Mo3WS12 (P4) by HSE06+D3 (remark: doubtful: the cell and its end members may not have kept one structure) → alloy formation enthalpy from the P4/ncc parent compounds WS₃ and MoS₃ -1.267 meV/atom